Q: What does HSE06 ΔSCF on r2SCAN geometries give for the nearest metal to an H on metal at an O vacancy holding one H (charge +1) in amorphous InGaZnO4 (cooled at 270 K/ps) (remark: not checked against measurements; a learned potential made the glass; without the cell's charged background, about 0.2 eV higher per unit of positive charge; some sites include a lasting rearrangement of the glass)?
A: The minimum Zn 2p core-level shift (CLS) across 8 Zn sites, referenced to the mean Zn binding energy in the defect-free film is -0.17 eV and the Zn 2p core-level binding energy shift relative to the Zn average in the defect-free film (maximum over 8 sites where the atom is Zn) is 0.91 eV.